Simulation summary

harmonic transition-state theory on optB88-vdW//rev-vdW-DF2 run on reaction Ru(dmbd)(CO)* → Ru(dmbd)* + CO* on Ru(10-11), dmbd: 2,3-dimethylbutadiene (remark: the same calculation in rev-vdW-DF2 missed its lab check on barriers) finished: log10(kf/s⁻¹) at 200 °C = 11.3, log10(kf/s⁻¹) at 300 °C = 11.7, log10(kf/s⁻¹) at 400 °C = 12.0, log10 of the backward rate constant in site⁻¹ s⁻¹ at 300 °C and unit coverages = 10.8
harmonic transition-state theory on rev-vdW-DF2 run on the reaction CCHC(O)CHCC* → CCCHCO* + CHC* on Mo(110) (remark: this method missed its lab check on barriers) finished: log10(kf/s⁻¹) at 200 °C = 2.4, log10(kf/s⁻¹) at 300 °C = 4.4, log10(kf/s⁻¹) at 400 °C = 5.7, log10 of the backward rate constant in site⁻¹ s⁻¹ at 300 °C and unit coverages = -0.4
harmonic transition-state theory on r2SCAN+rVV10//rev-vdW-DF2 run on the reaction CH3CH2CH3* → CH3CH2CH2* + H* on Rh(111) (remark: the same calculation in rev-vdW-DF2 missed its lab check on barriers; the slab's lower magnetic state isn't used) finished: log10(kf/s⁻¹) at 200 °C = 7.3, log10(kf/s⁻¹) at 300 °C = 8.2, log10(kf/s⁻¹) at 400 °C = 8.8, log10 of the backward rate constant in site⁻¹ s⁻¹ at 300 °C and unit coverages = 7.4, log10 of the reactive sticking coefficient at 300 °C = -2.1